First-principles data

When BaSb2P [C2/m] is calculated with SOGGA11 (remark: doubtful: it relaxed to a cell whose proportions differ from the given one's by over 8%), the mean atomic volume is 32.0 Å³/atom.

When HfRuFeGa [F-43m] is calculated with PBEsol, the mean atomic volume is 14.1 Å³/atom.

We ran rVV10 on ZrTiS4 [P-1] and found that its mean atomic volume is 21.4 Å³/atom.

We ran optB88-vdW on Pd4Bi4Te3Se [R3] and found that its mean atomic volume is 26.0 Å³/atom.

We ran HSE06 on Na8Mo2N4SO3 [P1] and found that its mean atomic volume is 16.3 Å³/atom.

We ran r²SCAN+rVV10 on Y2Ni3TlGe4 [P-4m2] and found that its mean atomic volume is 17.2 Å³/atom.

When Y3AgZn2 [P4/mmm] is calculated with PET-MAD-S 1.6 (machine-learned potential), the mean atomic volume is 23.1 Å³/atom.

When InAu2Sb [R-3m] is calculated with PET-MAD-S 1.6 (machine-learned potential), the mean atomic volume is 22.8 Å³/atom.

We ran WC on Mg3Cd2BeS3Te3 [Cm] and found that its mean atomic volume is 26.1 Å³/atom.

When Ca6SeTe2S3 [C2] is calculated with r²SCAN, the mean atomic volume is 26.8 Å³/atom.

We ran PBEsol on Al5AsSb4 [Imm2] and found that its mean atomic volume is 27.8 Å³/atom.

We ran MACE-MPA-0 (machine-learned potential) on La3NiIn3Ge2 [P-62m] and found that its mean atomic volume is 24.6 Å³/atom.

We ran PBEsol on Ti2NbC2N [I4mm] and found that its mean atomic volume is 10.1 Å³/atom.

We ran r²SCAN+D3(BJ) on ScAlCl6 [R3] and found that its mean atomic volume is 23.8 Å³/atom.

When InGa2AsSb2 [Imm2] is calculated with r²SCAN+D4, the mean atomic volume is 28.3 Å³/atom.

When BeHg3Te3S [Pm] is calculated with PBEsol, the mean atomic volume is 28.9 Å³/atom.